Simulation summary

DFT (PBE) predicts that trigonal AlBNP(11-20) surface in P3m1 (thickness t = 7.9 Å) has a surface energy of 1.23 J/m2.

PBEsol+D3 predicts that the (0001) surface of beta-Ge3N4 in P63/m (4.6 Å film) (remark: doubtful: it includes the strain energy of another functional's geometry) has a surface energy of 2.38 J/m2.

PET-OMat-S (machine-learned potential) predicts that zincblende scandium(III) nitride(110) surface (thickness t = 8.6 Å) has a surface energy of 1.51 J/m2.

PET-OMat-S (machine-learned potential) gives monoclinic Ge2BiSbTe5(010) surface in Cm (thickness t = 6.2 Å) a surface energy of 0.05 J/m2.

MACE-MPA-0 (machine-learned potential) gives trigonal InAgAu3(11-20) surface in P3m1 (thickness t = 6.9 Å) a surface energy of 0.59 J/m2.

DFT (PBEsol) predicts that hexagonal Al2ScP3(11-20) surface in P-6m2 (thickness t = 5.4 Å) (remark: doubtful: it includes the strain energy of another functional's geometry) has a surface energy of 1.29 J/m2.

DFT (PBE) predicts that trigonal copper indium oxide(11-20) surface in P3m1 (thickness t = 3.5 Å) has a surface energy of 0.42 J/m2.

DFT (PBEsol) gives hexagonal CuCo(11-20) surface in P-6m2 (thickness t = 3.7 Å) a surface energy of 2.31 J/m2.